Calculated properties

the carbon-depositing step CNH2* → NH2* + C* on the (111) face of rhodium was studied in harmonic transition-state theory on RPBE//rev-vdW-DF2, where its log10 of the forward rate constant in s⁻¹ (200 °C) equals -7.4, its log10 of the forward rate constant in s⁻¹ (300 °C) equals -3.9, its log10 of the forward rate constant in s⁻¹ (400 °C) equals -1.5 and its log10 of the backward rate constant in s⁻¹ (300 °C, per site at unit coverages) equals 1.9.
Within harmonic transition-state theory on rev-vdW-DF2, the MoI2 + H → MoI + HI reaction with all species adsorbed on Mo(110) (remark: this method missed its lab check on barriers; a bond is so stretched that an adsorbate may be little more than its pieces; no saddle, and the path may rise further) is found to have a log10 of the forward rate constant in s⁻¹ (200 °C, per site at unit coverages) of -11.7, a log10 of the forward rate constant in s⁻¹ (300 °C, per site at unit coverages) of -7.2 and a log10 of the forward rate constant in s⁻¹ (400 °C, per site at unit coverages) of -4.0.
BBB_ads → B2_ads + B_ads on silicon-terminated NiSi2(111) was studied in harmonic transition-state theory on rev-vdW-DF2 (remark: this method missed its lab check on barriers; the surface itself rearranges), where its log10 of the forward rate constant in s⁻¹ (200 °C) equals 2.2, its log10 of the forward rate constant in s⁻¹ (300 °C) equals 4.2 and its log10 of the forward rate constant in s⁻¹ (400 °C) equals 5.6.
Within harmonic transition-state theory on rev-vdW-DF2, the reaction Ir(acac)(CO)2* + O* → Ir(CO)2* + CH3C(O)2CHC(CH3)O* on Ir(111) (acac: acetylacetonate) (remark: this method missed its lab check on barriers; the path may rise further; only an estimate, as no saddle converged) is found to have a log10 of the forward rate constant in s⁻¹ (200 °C, per site at unit coverages) of -7.5, a log10 of the forward rate constant in s⁻¹ (300 °C, per site at unit coverages) of -3.9, a log10 of the forward rate constant in s⁻¹ (400 °C, per site at unit coverages) of -1.3 and a log10 of the backward rate constant in s⁻¹ (300 °C, per site at unit coverages) of 1.1.
Within harmonic transition-state theory on r2SCAN+rVV10//rev-vdW-DF2, the reaction H2O* → OH* + H* on Si-terminated NbSi2(10-12) (remark: the same calculation in rev-vdW-DF2 missed its lab check on barriers; a lower path, on which other bonds change too, may exist) is found to have a log10 of the forward rate constant in s⁻¹ (200 °C) of 6.9, a log10 of the forward rate constant in s⁻¹ (300 °C) of 7.7, a log10 of the forward rate constant in s⁻¹ (400 °C) of 8.3, a log10 of the backward rate constant in s⁻¹ (300 °C, per site at unit coverages) of -3.6 and a log10 of the reaction probability per collision from the gas (300 °C) of -2.8.
cyclo[C(CHC)CH(O)CHCHCHCH](ads) + O(ads) → cyclo[C(CHC)CH(O)CCHCHCH](ads) + OH(ads) on Ru(10-15) was studied in harmonic transition-state theory on optB88-vdW//rev-vdW-DF2 (remark: the same calculation in rev-vdW-DF2 missed its lab check on barriers), where its log10 of the forward rate constant in s⁻¹ (200 °C, per site at unit coverages) equals -6.6, its log10 of the forward rate constant in s⁻¹ (300 °C, per site at unit coverages) equals -3.3, its log10 of the forward rate constant in s⁻¹ (400 °C, per site at unit coverages) equals -0.9 and its log10 of the backward rate constant in s⁻¹ (300 °C, per site at unit coverages) equals 4.2.
Within harmonic transition-state theory on r2SCAN+rVV10//rev-vdW-DF2, the reaction CH3C(CH2)N* → CH3C(CH)N* + H* on Ni(111) (remark: the same calculation in rev-vdW-DF2 missed its lab check on barriers) is found to have a log10 of the forward rate constant in s⁻¹ (200 °C) of 9.7, a log10 of the forward rate constant in s⁻¹ (300 °C) of 10.3, a log10 of the forward rate constant in s⁻¹ (400 °C) of 10.8 and a log10 of the backward rate constant in s⁻¹ (300 °C, per site at unit coverages) of 8.6.
Within harmonic transition-state theory on optB88-vdW//rev-vdW-DF2, the reaction CuI* + Zn* → ZnI* + Cu* on Cu(111) (remark: the same calculation in rev-vdW-DF2 missed its lab check on barriers; no saddle, and the path may rise further) is found to have a log10 of the forward rate constant in s⁻¹ (200 °C, per site at unit coverages) of 11.0, a log10 of the forward rate constant in s⁻¹ (300 °C, per site at unit coverages) of 11.3, a log10 of the forward rate constant in s⁻¹ (400 °C, per site at unit coverages) of 11.5 and a log10 of the backward rate constant in s⁻¹ (300 °C, per site at unit coverages) of 13.0.
Within harmonic transition-state theory on RPBE//rev-vdW-DF2, the reaction Ru(CH3C(O)CC(CH3)O)(acac)(CO)2* → Ru(acac)(CO)2* + CH3C(O)CC(CH3)O* on Al-terminated RuAl(100) (acac: acetylacetonate) (remark: a bond is so stretched that an adsorbate may be little more than its pieces; the barrier may be too low, as DFT didn't follow the whole path) is found to have a log10 of the forward rate constant in s⁻¹ (200 °C) of 8.0, a log10 of the forward rate constant in s⁻¹ (300 °C) of 8.9 and a log10 of the forward rate constant in s⁻¹ (400 °C) of 9.6.
Within harmonic transition-state theory on optB88-vdW//rev-vdW-DF2, the reaction CCC* → C2* + C* on Co/Si-terminated CoSi(100) (remark: the same calculation in rev-vdW-DF2 missed its lab check on barriers) is found to have a log10 of the forward rate constant in s⁻¹ (200 °C) of -0.3, a log10 of the forward rate constant in s⁻¹ (300 °C) of 2.1 and a log10 of the forward rate constant in s⁻¹ (400 °C) of 3.7.
SiH2Br2_ads → SiHBr2_ads + H_ads on silicon-terminated tetragonal WSi2(112) was studied in harmonic transition-state theory on rev-vdW-DF2 (remark: this method missed its lab check on barriers), where its log10 of the forward rate constant in s⁻¹ (200 °C) equals 6.9, its log10 of the forward rate constant in s⁻¹ (300 °C) equals 7.8, its log10 of the forward rate constant in s⁻¹ (400 °C) equals 8.5, its log10 of the backward rate constant in s⁻¹ (300 °C, per site at unit coverages) equals -3.1 and its log10 of the reaction probability per collision from the gas (300 °C) equals -4.8.
CHNH2_ads → CHNH_ads + H_ads on silicon-terminated tetragonal MoSi2(112) was studied in harmonic transition-state theory on RPBE//rev-vdW-DF2 (remark: the surface itself rearranges), where its log10 of the forward rate constant in s⁻¹ (200 °C) equals 1.6, its log10 of the forward rate constant in s⁻¹ (300 °C) equals 3.5 and its log10 of the forward rate constant in s⁻¹ (400 °C) equals 4.8.
the elementary step SiF2I* → SiF2* + I* at the Ni/Si-terminated (111) surface of NiSi was studied in harmonic transition-state theory on optB88-vdW//rev-vdW-DF2 (remark: the same calculation in rev-vdW-DF2 missed its lab check on barriers), where its log10 of the forward rate constant in s⁻¹ (200 °C) equals 10.5, its log10 of the forward rate constant in s⁻¹ (300 °C) equals 10.8, its log10 of the forward rate constant in s⁻¹ (400 °C) equals 11.1 and its log10 of the backward rate constant in s⁻¹ (300 °C, per site at unit coverages) equals 6.1.
Within harmonic transition-state theory on rev-vdW-DF2, H2(ads) + Cl(ads) → HCl(ads) + H(ads) on Al/Sc-terminated Al3Sc(111) (remark: this method missed its lab check on barriers) is found to have a log10 of the forward rate constant in s⁻¹ (200 °C, per site at unit coverages) of -1.0, a log10 of the forward rate constant in s⁻¹ (300 °C, per site at unit coverages) of 1.3, a log10 of the forward rate constant in s⁻¹ (400 °C, per site at unit coverages) of 2.9 and a log10 of the backward rate constant in s⁻¹ (300 °C, per site at unit coverages) of 11.0.
Within harmonic transition-state theory on optB88-vdW//rev-vdW-DF2, scission of surface-bound Hf(NH)I2 into surface-bound HfI2 and NH on the Hf/N termination of HfN(100) (remark: the same calculation in rev-vdW-DF2 missed its lab check on barriers; the program warned about an electronic state) is found to have a log10 of the forward rate constant in s⁻¹ (200 °C) of -9.2, a log10 of the forward rate constant in s⁻¹ (300 °C) of -5.3, a log10 of the forward rate constant in s⁻¹ (400 °C) of -2.5 and a log10 of the backward rate constant in s⁻¹ (300 °C, per site at unit coverages) of 7.8.
the reaction Al(N(CH3)2)(Me-amd)* → Al(Me-amd)* + N(CH3)2* on Al/Rh-terminated RhAl(110) (Me-amd: N,N'-dimethylacetamidinate) was studied in harmonic transition-state theory on RPBE//rev-vdW-DF2, where its log10 of the forward rate constant in s⁻¹ (200 °C) equals 4.1, its log10 of the forward rate constant in s⁻¹ (300 °C) equals 5.7, its log10 of the forward rate constant in s⁻¹ (400 °C) equals 6.8 and its log10 of the backward rate constant in s⁻¹ (300 °C, per site at unit coverages) equals 7.5.
Within harmonic transition-state theory on r2SCAN+rVV10//rev-vdW-DF2, the splitting of Co(CH2CHCH2)(CO)* into Co(CO)* and CH2CHCH2* on the CoSi2(111) surface with silicon as the outermost layer (remark: the same calculation in rev-vdW-DF2 missed its lab check on barriers) is found to have a log10 of the forward rate constant in s⁻¹ (200 °C) of 6.5, a log10 of the forward rate constant in s⁻¹ (300 °C) of 7.9, a log10 of the forward rate constant in s⁻¹ (400 °C) of 8.8 and a log10 of the backward rate constant in s⁻¹ (300 °C, per site at unit coverages) of 3.1.
Within harmonic transition-state theory on optB88-vdW//rev-vdW-DF2, (CH3)3CN_ads → CH3C(CH2)(CH3)N_ads + H_ads on aluminum-terminated Al3Ta(110) (remark: the same calculation in rev-vdW-DF2 missed its lab check on barriers) is found to have a log10 of the forward rate constant in s⁻¹ (200 °C) of -6.7, a log10 of the forward rate constant in s⁻¹ (300 °C) of -3.4, a log10 of the forward rate constant in s⁻¹ (400 °C) of -1.0 and a log10 of the backward rate constant in s⁻¹ (300 °C, per site at unit coverages) of 3.6.
Within harmonic transition-state theory on optB88-vdW//rev-vdW-DF2, Al(CH3)2BrCl_ad → Al(CH3)2Cl_ad + Br_ad on Al-terminated γ-TiAl (110) (remark: the same calculation in rev-vdW-DF2 missed its lab check on barriers) is found to have a log10 of the forward rate constant in s⁻¹ (200 °C) of 7.0, a log10 of the forward rate constant in s⁻¹ (300 °C) of 8.0, a log10 of the forward rate constant in s⁻¹ (400 °C) of 8.7 and a log10 of the backward rate constant in s⁻¹ (300 °C, per site at unit coverages) of 8.7.
Within harmonic transition-state theory on rev-vdW-DF2, the elementary step AlHCl2* → AlCl2* + H* at the Al/Ni-terminated (110) surface of NiAl (remark: this method missed its lab check on barriers) is found to have a log10 of the forward rate constant in s⁻¹ (200 °C) of 12.9, a log10 of the forward rate constant in s⁻¹ (300 °C) of 13.0, a log10 of the forward rate constant in s⁻¹ (400 °C) of 13.1, a log10 of the backward rate constant in s⁻¹ (300 °C, per site at unit coverages) of 11.6 and a log10 of the reaction probability per collision from the gas (300 °C) of 0.0.
Within harmonic transition-state theory on optB88-vdW//rev-vdW-DF2, the surface reaction CH3OH* → CH2OH* + H* on the Si-terminated MnP-type RhSi(011) surface (axes b < a < c) (remark: the same calculation in rev-vdW-DF2 missed its lab check on barriers) is found to have a log10 of the forward rate constant in s⁻¹ (200 °C) of -2.6, a log10 of the forward rate constant in s⁻¹ (300 °C) of -0.1, a log10 of the forward rate constant in s⁻¹ (400 °C) of 1.7, a log10 of the backward rate constant in s⁻¹ (300 °C, per site at unit coverages) of 1.3 and a log10 of the reaction probability per collision from the gas (300 °C) of -8.8.
the reaction Al(acac)I2* → Al(acac)I* + I* on Al-terminated θ-CuAl2(001) (acac: acetylacetonate) was studied in harmonic transition-state theory on rev-vdW-DF2 (remark: this method missed its lab check on barriers; an adsorbate has partly split), where its log10 of the forward rate constant in s⁻¹ (200 °C) equals 11.3, its log10 of the forward rate constant in s⁻¹ (300 °C) equals 11.5 and its log10 of the forward rate constant in s⁻¹ (400 °C) equals 11.6.
Within harmonic transition-state theory on optB88-vdW//rev-vdW-DF2, the reaction WOBr3* → WBr3* + O* on W(110) (remark: the same calculation in rev-vdW-DF2 missed its lab check on barriers; a bond is so stretched that an adsorbate may be little more than its pieces; the barrier may be far too high, as the path may not begin at the reactant's lowest pose; no saddle, as the path falls straight to the products; a reactant or product has no intact minimum; further bonds break past the saddle) is found to have a log10 of the forward rate constant in s⁻¹ (200 °C) of 8.0, a log10 of the forward rate constant in s⁻¹ (300 °C) of 8.8 and a log10 of the forward rate constant in s⁻¹ (400 °C) of 9.4.
Within harmonic transition-state theory on r2SCAN+rVV10//rev-vdW-DF2, the reaction TiHCpCl2* → TiCpCl2* + H* on Al-terminated Al3Ti(110) (remark: the same calculation in rev-vdW-DF2 missed its lab check on barriers; may include the slab's own magnetism) is found to have a log10 of the forward rate constant in s⁻¹ (200 °C) of 8.4, a log10 of the forward rate constant in s⁻¹ (300 °C) of 9.2, a log10 of the forward rate constant in s⁻¹ (400 °C) of 9.8 and a log10 of the backward rate constant in s⁻¹ (300 °C, per site at unit coverages) of 10.0.